Simulation summary

compound, system, functional, remark, highest phonon wavenumber at q = 0 (without LO–TO splitting) [cm-1]
SnPtSe4, "2D slab, under an in-plane biaxial strain of +2%", optB88-vdW, without LO-TO splitting, 220